Calculated properties

| compound | case | method | remark | m_Mo, magnetic moment of the Mo solute [μB] |
|---|---|---|---|---|
| Mo on the Ni site at the (101) twin boundary in MnP-type NiSi | segregant areal density 0.99 nm^-2 | LDA | a lower structure may exist; the functionals differ on the solute's moment | 0.00 |